First-principles data

Calculations on a Tb dopant on a Sn site in BeSnAsP in #24 (in the growth that favours it most) with r2SCAN with HSE06 band edges yield a defect formation energy ΔHD,q (q = 0, EF = EV) of 2.75 eV and a defect formation energy ΔHD,q (q = -1, EF = EV) of 2.78 eV.
Calculations on a substitutional Se impurity at the Br site (SeBr) in Bi2BrO4Tb in P4/mmm with r2SCAN with HSE06 band edges (remark: further charges may be stable) yield an emission FWHM at 300 K for electron capture in charge state 0 of 0.37 eV.
Calculations on the GeKNaO3 (100) surface in Pna2_1 (terminated by Na (out of KNaGeO), with O, KGeO (out of KNaGeO), O, O and KNaGeO beneath, from the bulk band edges) with r2SCAN yield an E_vac − E_CBM of 0.78 eV.
Calculations on a Ti interstitial (Ti_i) in hafnium titanate in I4_1/a with HSE06 (remark: further charges may be stable) yield an E(4+/3+) - E_VBM of 3.18 eV, an E_CBM - E(4+/3+) of 1.78 eV, an E(3+/2+) - E_VBM of 3.39 eV, an E_CBM - E(3+/2+) of 1.58 eV, an E(2+/+) - E_VBM of 3.76 eV and an E_CBM - E(2+/+) of 1.20 eV.